Q: What does r²SCAN give for CdInO₄Sc in #160?
A: The electron effective mass m* is 0.28 mₑ.

Q: What does GGA-PBEsol give for AlP in #36?
A: The unit-cell parameter a is 3.864 angstrom, the cell parameter along the b axis is 6.686 angstrom, the length of lattice vector c is 6.339 angstrom, the crystallographic density Dx is 2.351 g/cm3, the nearest-neighbor distance averaged over all atoms is 2.366 angstrom and the average distance from P to its 4 nearest neighbors is 2.369 angstrom.
As measured, AlP (F-43m) has a density of 2.424 g/cm³.

Task: estimate the SevenNet-l3i5+D3(BJ) (machine-learned potential) result for the (001) surface of MgO in Fm-3m (6.2 Å film).
Answer: surface energy γ 1.3 J/m2
In the lab, it shows a surface energy of 1.2 J/m² ((001) face, extrapolated to 0 K).

Task: estimate the DFT-LDA result for the (112̄0) surface of w-BN in #186 (t_film = 6.4 Å).
Answer: valence band maximum below the vacuum level 6.8 eV

Task: estimate the PBE+D3(BJ) result for Mo₂S₃Se in #156.
Answer: unit-cell parameter a 3.179 angstrom and length of lattice vector c 12.23 angstrom

Q: What does GGA-PBE give for CGeTi₂ MAX phase in #194?
A: The near-Fermi-level density of states (DOS, window half-width ≈ 0.4 eV) is 0.425 states/eV per atom.

Task: estimate the SevenNet-0 (machine-learned potential) result for a freestanding sheet of O₃SSn₄ (remark: doubtful: the cell and its end members may not have kept one structure).
Answer: mixing energy relative to isostructural SnO and SnS sheets 95.29 meV atom⁻¹

Q: What does GGA-PBE give for V_O (q = 0) (site 8 of 8) in O₈Ti₃Zr in #6 (24-atom supercell, referenced to the pure elements) (remark: doubtful: it includes the strain energy of another functional's geometry)?
A: The E_form is 5.2 eV.

Q: What does GGA-PBE give for the (101̄0) surface of Cd₂MgO₆Zn₃ in #157 (t_film = 5.1 Å)?
A: The electron affinity χ is 4.3 eV.

Task: estimate the GGA-PBE result for LiSbSe₂ in #11.
Answer: ΔEf -0.6 eV/atom

Task: estimate the r²SCAN result for Ge_Al (site 3 of 4) in kyanite (Al₂O₅Si) (1 in every 8 substituted).
Answer: unit-cell parameter a 5.643 angstrom, cell parameter along the b axis 7.188 angstrom, length of lattice vector c 7.932 angstrom, average of the 6 shortest interatomic distances from the doping site 2.047 angstrom and ΔV_atom/V_atom 3.228 %

Q: What does GGA-PBEsol give for the (110) surface of CoScTe in #216 (t_film = 8.4 Å)?
A: The valence band maximum below the vacuum level is 3.6 eV.

Q: What does r2SCAN+D3(BJ)-ATM give for the (110) surface of tetragonal AgInSe₂ (t_film = 6.4 Å)?
A: The electron affinity χ is 4.1 eV.

Q: What does GGA-PBEsol give for CCr₂N in #164 (remark: doubtful)?
A: The ΔEf is -0.2 eV/atom.

Q: What does GGA-PBEsol give for PbSi2N4 in Cc (remark: doubtful: it includes the strain energy of another functional's geometry)?
A: The ΔEf is -0.3 eV/atom.

Task: estimate the GGA-PBE result for the (010) surface of HfN₂Ti₃ in #38 (t_film = 7.0 Å).
Answer: electron work function 3.6 eV

Q: What does DFT-LDA give for a neutral Co-on-Fe antisite (next to 3 Co, 6 Fe, 3 Ni and 2 Pt) in Fe3CoPtNi in P3m1 (36-atom cell, from the pure elements)?
A: The E_form is -0.1 eV.

Task: estimate the revPBE result for the (110) surface of cubic InP in #216 (t_film = 10.5 Å) (remark: doubtful: it includes the strain energy of another functional's geometry).
Answer: surface energy γ 0.5 J/m2
Experimentally, it has a surface energy of 0.86 J/m² (single crystal, (110) face, indentation bend fracture).

Q: What does PBE+D3 give for 4H-S₂Sn?
A: The volume is 23 A^3/atom.

Q: What does PBE0@PBE give for the (112̄0) surface of CdPbSSe in #160 (t_film = 10.6 Å)?
A: The valence band maximum below the vacuum level is 6.1 eV.

Q: What does optB88-vdW give for the (010) surface of CGeSi₂ in #8 (t_film = 8.6 Å)?
A: The electron work function is 4.6 eV.

Q: What does MACE-MPA-0 (machine-learned potential) give for a freestanding sheet of C₆GePbSi₆Sn₂ in #6 (1L) (remark: doubtful: it includes the strain energy of another functional's geometry)?
A: The ΔEf is 0.2 eV/atom.

Q: What does r2SCAN+D3(BJ)-ATM give for the (112̄0) surface of Cd₃Hg₂S₃Se₂ in #160 (t_film = 4.3 Å)?
A: The electron affinity χ is 4.0 eV.

Task: estimate the DFT-LDA result for the (010) surface of AlAs₃Ga₂ in #44 (t_film = 12.1 Å).
Answer: electron affinity χ 4.5 eV